zinc sulfide (ZnS), film with its surfaces parallel to the (101̄0) planes, about 13 Å thick | DFT-r2SCAN | IP 6.28 eV
Al₂TeSe, neutral Te-on-Se antisite (Te_Se) in a sheet, 36-atom cell | DFT-PBEsol (remark: doubtful) | IP 5.20 eV